At the RPBE//rev-vdW-DF2 level, the reaction SiN(C(CH3)(NCH(CH3)2))(CH(CH3)2)* → iPr-amd* + Si* on Co(0001) (iPr-amd: N,N'-diisopropylacetamidinate) (remark: not checked against measurements) shows a reaction energy (each species adsorbed separately) of 0.81 eV.

According to RPBE//rev-vdW-DF2, the reaction CH2C(O)O* → CH2* + CO2* on Cu(111) (remark: not checked against measurements) has a reaction energy (each species adsorbed separately) of -0.08 eV.